DFT results

Sr2Au3Zn4In [P-4m2] | r²SCAN | average atomic basin volume of strontium from Bader analysis: 19.3 Å^3 | average atomic basin volume of gold from Bader analysis: 28.6 Å^3 | average atomic basin volume of zinc from Bader analysis: 17.1 Å^3 | average atomic basin volume of indium from Bader analysis: 23.7 Å^3